First-principles data

PET-OMat-S (machine-learned potential) gives MnCuSe₂ (R3̄m) a V/N of 18.1 A^3/atom.